First-principles data

At the r2SCAN+rVV10 level, SiGeSb<sub>2</sub>Se<sub>6</sub> (R-3) (R-3 ordered phase, 100% dissimilar pairs) (remark: doubtful: it includes the strain energy of another functional's geometry) shows an energy relative to the R3 ordering of 0.117 meV per atom.